Computed values

InGaZnO$_{4}$ with an amorphous structure, O atom (bonded to 2 In, 1 Ga and 1 Zn; 2.77 Å from the defect) at an O vacancy holding one H (charge -1; as H on metal; the missing O was bonded to 2 In and 1 Ga; nearest metals Ga at 2.1 Å, Ga at 2.3 Å, In at 2.6 Å, In at 2.8 Å and In at 3.5 Å)
functional: HSE06 on r2SCAN geometries
remark: such values missed their lab check; a learned potential made the glass; it may ionize in a larger cell; metals trap two of the electrons, and in HSE06 such forms are almost never as stable as charge +1
¹⁷O QCC (C_Q): 5.55 MHz